Calculated properties

Task: estimate the rev-vdW-DF2 result for an ordered monolayer of the carboxylic acid C12H25NO2 (R-COOH → RCOO* + ½ H2, R = 11-aminoundecyl) on clean NiAl(110) (molecular coverage 4.33 nm⁻², 1 per periodic cell) (remark: this kind of calculation missed its lab check; such changes were mostly too negative).
Answer: work function difference (coated minus uncoated) -2.60 eV

Q: What does PBEsol on r2SCAN+rVV10 geometries give for the 8-formula-unit perovskite SrZrO3 cell containing 1 Sc in place of Zr and 1 H on interstitial sites (most favorable arrangement found, cell and ions relaxed, space group P1, referred to pseudo-cubic axes a ≤ b ≤ c) (remark: not checked against measurements)?
A: The ⟨Z*aa⟩ of H is 0.78 e, the mean H BEC along b is 0.31 e and the mean H Born charge Z* parallel to the c axis is 0.76 e.

Task: estimate the hybrid DFT (HSE06) result for Pt replacing Ga in luzonite-type Ga3AlAs4 (ordered alloy).
Answer: shortest Pt–As bond length, q = +1 2.40 Å, off-centre displacement of the Pt atom at charge +1 0.23 Å, shortest Pt–As bond length, q = 0 2.40 Å, off-centre displacement of the Pt atom at charge 0 0.21 Å, shortest Pt–As bond length, q = -2 2.43 Å and off-centre displacement of the Pt atom at charge -2 0.01 Å

Task: estimate the LAK on r2SCAN geometries result for an In atom (bonded to 6 O; 3.66 Å from the defect) at interstitial H (charge -1; as a hydroxyl; nearest metals Zn at 2.2 Å, Ga at 2.2 Å, In at 2.7 Å, Zn at 2.8 Å and Ga at 3.1 Å) in amorphous mixed oxide of indium, gallium and zinc in the atomic proportions 1:2:1 (remark: such values missed their lab check, which had only other elements; a learned potential made the glass; metals trap two of the electrons, and in HSE06 such forms are almost never as stable as charge +1).
Answer: quadrupole coupling constant C_Q of ¹¹⁵In -108 MHz

Q: What does r2SCAN+rVV10 + transition-state theory with a kT/h prefactor give for a Si dangling bond (Si₂Ge back-bonds) near the interface of SiO2 with Si0.5Ge0.5(001) strained to the Si lattice (0.8 Å into the Si0.5Ge0.5 from interface 2, total charge 0, reaction: Si• + NH3 → Si-NH2 + H) (remark: one path at one site in one model; the bonds that change differ from those named; the released atom ends up bonded, not free; not checked against measurements)?
A: The log10 kr (s⁻¹, ZPE-corrected, T = 125 °C) is 3.2 and the log10 kr (s⁻¹, ZPE-corrected, T = 400 °C) is 7.4.

Q: What does LC-ωPBE-D3(BJ)/SMD//B3LYP-D4 give for the reaction of the HF2⁻ anion with Si(GeH3)(OH)2–GeH3 (model compound for SiGe) that cleaves the Si–Ge linkage in water (4 extra explicit H2O, [etchant] = 1 M, associative pathway) (remark: this method missed its lab check)?
A: The ΔG of the reactant complex vs. separated reactants (25 °C) is 15.4 kJ/mol, the free energy of the Si–F bond-forming transition state TS1 relative to the isolated reactants at 25 °C is 51.8 kJ/mol, the ΔG of the first intermediate (adduct) vs. separated reactants at 25 °C is 39.1 kJ/mol, the ΔG‡(TS2) with respect to the separated reactants for Si–Ge bond scission at 25 °C is 53.8 kJ/mol, the G(INT2) − G(separated reactants) at 25 °C (bond broken, new group on the center) is 35.4 kJ/mol and the Gibbs free energy of TS3 (2 H transfers) relative to the separated reactants at 25 °C is 35.3 kJ/mol.

Q: What does r2SCAN with half a core hole give for an O atom (neighbours Ga at 1.83 Å (which has 3 O), In at 2.03 Å (5 O), Zn at 2.10 Å (4 O); 3.14 Å from the defect) at an O vacancy (charge 0; the missing O was bonded to 1 In, 1 Ga and 1 Zn; nearest metals In at 1.6 Å, Ga at 1.7 Å, Zn at 1.8 Å, In at 3.7 Å and Zn at 4.0 Å) in amorphous InGaZnO4 of low density (4.75 g/cm³) (remark: such values missed their lab check; a learned potential made the glass)?
A: The O K-edge XAS onset shift vs. the same atom in the defect-free structure is -0.75 eV and the O K-edge XANES centroid shift (same atom, with defect minus without) is 0.00 eV.

Q: What does G0W0@ωB97X-D3(BJ)//ωB97X-D3(BJ) give for gaseous CH2F2 (name: difluoromethane) (remark: not checked against measurements)?
A: The negative of the energy of occupied level 8 relative to vacuum, counted from the highest, degenerate levels grouped is 24.0 eV, the negative of the energy of occupied level 9 relative to vacuum, counted from the highest, degenerate levels grouped is 37.7 eV and the negative of the energy of occupied level 10 relative to vacuum, counted from the highest, degenerate levels grouped is 39.4 eV.